First-principles data

Crystal & System & Theory & Remark & Result \\
\hline
interstitial H in amorphous In-Ga-Zn oxide (In:Ga:Zn = 1:2:1) & 171-atom sample no. 6 & HSE06 (relaxed in HSE06) & a learned potential made the glass; the activation energy is too high, to judge by measurements & effective long-range hopping barrier with the deepest site as energy zero, charge +1 0.94 eV \\
H interstitial in amorphous In-Ti-O (In:Ti = 5:1) & 155-atom sample no. 4 & DFT-HSE06 & a learned potential made the glass; the activation energy is too high, to judge by measurements on In-Ga-Zn oxides & effective long-range hopping barrier with the deepest site as energy zero, charge +1 1.10 eV \\
H interstitial in amorphous In-Sn-Zn-O (In:Sn:Zn = 4:1:1) & 150-atom sample no. 4 & HISS & a learned potential made the glass; the activation energy is too high, to judge by measurements on In-Ga-Zn oxides & effective long-range hopping barrier with the deepest site as energy zero, charge +1 1.19 eV \\
V_O in a-In-Zn-O (In:Zn = 1:3) & 153-atom sample no. 1 & HSE06 (relaxed in HSE06) & a learned potential made the glass; not checked against measurements; corrected for the glass's own relaxation & effective long-range hopping barrier with the deepest site as energy zero, charge +2 1.50 eV \\
H interstitial in amorphous In-Ga-Sn-O (In:Ga:Sn = 4:1:1) & 155-atom sample no. 4 & HSE06 (relaxed in HSE06) & a learned potential made the glass; the activation energy is too high, to judge by measurements on In-Ga-Zn oxides & effective long-range hopping barrier with the deepest site as energy zero, charge +1 1.58 eV \\
H interstitial in amorphous Ga-Zn-O (Ga:Zn = 1:1) & 162-atom sample no. 5 & HISS & a learned potential made the glass; the activation energy is too high, to judge by measurements & effective long-range hopping barrier with the deepest site as energy zero, charge +1 1.11 eV \\
H interstitial in amorphous In-Ga-Zn-O (In:Ga:Zn = 2:2:1) & 168-atom sample no. 8 & HSE06 (relaxed in HSE06) & a learned potential made the glass; the activation energy is too high, to judge by measurements & effective long-range hopping barrier with the deepest site as energy zero, charge +1 1.05 eV \\
H interstitial in amorphous In-Ge-O (In:Ge = 5:1) & 155-atom sample no. 3 & DD-PBE0 & a learned potential made the glass; the activation energy is too high, to judge by measurements on In-Ga-Zn oxides & effective long-range hopping barrier with the deepest site as energy zero, charge +1 1.24 eV \\